{"formula": "VW2CN2", "sg": "C2", "xc": "DFT-r2SCAN", "formation energy [eV/atom]": -0.6}
{"formula": "Br4GaI2MgTl", "sg": "C2", "xc": "DFT-r2SCAN", "density [g/cm³]": 4.646, "mean distance to the nearest neighbour [Å]": 2.706, "lattice constant a [Å]": 7.038, "lattice constant b [Å]": 11.89, "lattice constant c [Å]": 7.462, "β of the conventional cell [°]": 93.91}